Computed values

1. cobalt chloride (P3̄m1), on the lattice of CoBr2: DFT-LDA total magnetic moment per atom 1.00 Bohr magnetons per atom